Calculated properties

compound  space group  case  functional  remark  result
Bi3SbS6  Cmc21, No. 36  -  sX-LDA  -  theoretical smallest direct gap 1.752 eV
RuAgO3  Pmmm  neutral Ag vacancy, 30-atom cell, from the pure elements  MACE-MPA-0 (machine-learned potential)  -  formation energy 0.29 eV
Sc3SiC  Pm-3m, No. 221  neutral point defect C_{Si}, 35-atom simulation cell, with respect to the elemental phases  N12  doubtful: it includes the strain energy of another functional's geometry  formation energy 4.79 eV
(10-10) Hf6AuAs2 surface  P-62m, No. 189  film 12.8 angstroms in thickness  HSE06  doubtful: it includes the strain energy of another functional's geometry  surface energy 1.75 J/m²
YNi2Sb2  P4/nmm, No. 129  -  HSE06  -  density of states within about 0.2 eV of the Fermi level 0.315 states/eV per atom
YPd2Ge2  I4/mmm, No. 139  -  rev-vdW-DF2  doubtful: it includes the strain energy of another functional's geometry  formation energy -0.81 eV per atom
(11-20) CsPbBiCl6 surface  P312, No. 149  film 3.7 angstroms in thickness  r²SCAN  -  ionization energy 7.01 eV
(100) PrCo2Si2 surface  I4/mmm, No. 139  film 3.9 angstroms in thickness  PBEsol  -  mean distance to the nearest neighbour 2.189 Å; distance between the film's outermost nuclei 2.681 Å; shortest distance between two atoms 2.171 Å
BiP  P2/m, No. 10  neutral point defect V_{P}, 32-atom supercell, Bi-rich conditions  HSE06  doubtful: it includes the strain energy of another functional's geometry  formation energy 1.59 eV
SrPbTi6O14  Pm  -  evGW0@PBEsol  -  theoretical band gap 4.37 eV
Ir2O2F3  -  (001)-oriented slab, thickness: approx. 11 Å, indexing: ordered cell, substitution: Br for outermost F  r²SCAN  -  magnetic moment 0.13 μB per atom
(11-20) MgGeSb2 surface  P3m1, No. 156  film 6.6 angstroms in thickness  PET-OMAD-S (machine-learned potential)  -  surface energy 0.32 J/m²
LaNi2Al3  P6/mmm  neutral La vacancy, 36-atom cell, from the pure elements  LDA  doubtful: it includes the strain energy of another functional's geometry  formation energy 4.86 eV
SnPt2Se6  P-31m, No. 162  -  LDA  -  electron effective mass 0.56 electron masses
(11-20) WTiSi2C4 surface  P3m1, No. 156  film 7.9 angstroms in thickness  rev-vdW-DF2  -  density of states within about 0.2 eV of the Fermi level 0.288 states/eV per atom
(11-20) CsRbZn2P2 surface  P-3m1, No. 164  film 6.1 angstroms in thickness  HLE16  -  theoretical smallest direct gap 1.775 eV
Si4GeSn3  P3m1  -  GFN1-xTB (tight binding)  -  shear modulus (Hill average) 23.79 GPa; Young's modulus (Hill average) 63.71 GPa; elastic constant C11 97.96 GPa; elastic constant C12 49.45 GPa; elastic constant C13 46.07 GPa; elastic constant C33 114.8 GPa
Fe5Ni  -  (010)-oriented slab, ≈15-Å-thick layer, film plane {110} in the underlying cubic frame, outermost Fe exchanged for Mn  r²SCAN  doubtful: the result may owe much to the strain of another method's geometry  magnetic moment 2.48 μB per atom
HfSnSe2Te2  P3m1, No. 156  point defect I_{Te} (next to 3 Sn), on 1 of 8 sublattice sites  rev-vdW-DF2  -  density of states within about 0.4 eV of the Fermi level 0.313 states/eV per atom
NbMn2S6  C2/m, No. 12  -  LDA  -  density of states within about 0.2 eV of the Fermi level 0.489 states/eV per atom; spin polarisation near the Fermi level -60.02 %; largest spin moment on one atom 2.424 μB
Ag2Zn2AlGaTe6  P1  -  PBEsol  -  energy of mixing from AgZnGaTe3 and AgZnAlTe3 in the Cm structure 0.241 meV/atom
CsC2N5  C2/c  -  SevenNet-0+D3(BJ) (machine-learned potential)  without LO-TO splitting  highest zone-center phonon 2317 cm⁻¹
Ba3As2O2Se6  P-3m1  -  MACE-MPA-0 (machine-learned potential)  -  formation energy -1.30 eV per atom
alpha2-Ti3Al  -  point defect Nb_{Al}, on 1 of 6 sublattice sites  rev-vdW-DF2  -  theoretical gap between filled and empty levels 0.000 eV